DFT results

| formula | symmetry | method | net spin moment [μ_B/atom] |
|---|---|---|---|
| UBi$_3$Rb$_3$S$_8$ | R$\bar{3}$m | r²SCAN+rVV10 | 0.00 |
| PuLi$_2$F$_6$ | P$\bar{3}$1m | DFT-r2SCAN | 0.44 |
| NiCuLi$_2$F$_6$ | P2$_1$/c | r²SCAN+U | 0.00 |
| NiBa$_4$I$_3$ | P2/c | r²SCAN+rVV10 | 0.00 |
| Sr3Fe2MoO9 | C2/m | r²SCAN+U | 0.00 |
| Ga$_2$MgBa$_8$ | Imm2 | DFT-r2SCAN | 0.20 |
| LiBa2Fe2N3 | C2/c | DFT-r2SCAN | 0.00 |
| MnCsI$_2$Cl | P4/mmm | r²SCAN+U+rVV10 | 0.00 |
| hexagonal Sn$_5$Ti$_6$ | - | DFT-r2SCAN | 0.00 |
| Sn$_3$MnS$_6$ | P2$_1$/m | DFT-r2SCAN | 0.00 |
| Y12Ni5Zn | Immm | DFT-r2SCAN | 0.00 |
| 8-manganese tetraphosphide | - | DFT-r2SCAN | 0.00 |
| TiCuGe | P-62m | DFT-r2SCAN | 0.00 |
| TcRb$_3$O$_3$ | Cmcm | DFT-r2SCAN | 0.00 |
| CoMn$_2$Ti$_3$P$_6$O$_{24}$ | P1 | r²SCAN+U | 0.36 |
| MnTi4Te8 | R-3m | r²SCAN+rVV10 | 0.53 |
| C$_{10}$H$_{14}$Cd$_2$Cl$_4$CuN$_4$O$_8$ | P$\bar{1}$ | r²SCAN+rVV10 | 0.02 |
| olivine-type Mn2SiS4 | Pnma | DFT-r2SCAN | 0.00 |
| ordered MnAs$_{0.75}$P$_{0.25}$ | Pmm2 | DFT-r2SCAN | 1.79 |
| Fe$_{12}$As$_5$ | R32 | DFT-r2SCAN | 1.69 |
| PaMnO$_5$ | C2/c | DFT-r2SCAN | 0.29 |
| MnCsSbSe$_3$ | Cmc2$_1$ | r²SCAN+rVV10 | 0.00 |
| Pt$_9$Mn$_2$Nb | P4/mmm | DFT-r2SCAN | 0.82 |
| AcPuO$_6$H$_2$ | P$\bar{1}$ | DFT-r2SCAN | 0.00 |